{"compound": "NiBe5B2", "space_group": "I4/mcm", "method": "DFT (r2SCAN)", "net magnetic moment [μB/atom]": 0.00}
{"compound": "Rb₂Th₂P₃F", "space_group": "R-3m, #166", "method": "DFT (r2SCAN)", "net magnetic moment [μB/atom]": 0.00}